DFT results

The coherent twin boundary on (111) in CdSe in F-43m (a rotation twin) was studied in HSE06 on r2SCAN geometries (remark: not checked against measurements), where its planar fault energy equals -0.5 mJ/m².